Compound	Case	Theory	Remark	C_Q (e²qQ/h) of ⁶⁷Zn [MHz]	Quadrupolar asymmetry parameter ηQ
amorphous-phase InGaZnO4	Zn atom (bonded to 5 O; 2.49 Å from the defect) at interstitial H (charge -1; as a hydroxyl; nearest metals Zn at 2.4 Å, Zn at 2.5 Å, Zn at 2.6 Å, In at 2.6 Å and Ga at 2.8 Å)	DFT-r2SCAN	such values missed their lab check; a learned potential made the glass; it may ionize in a larger cell; metals trap two of the electrons, and in HSE06 such forms are almost never as stable as charge +1	14.3	0.63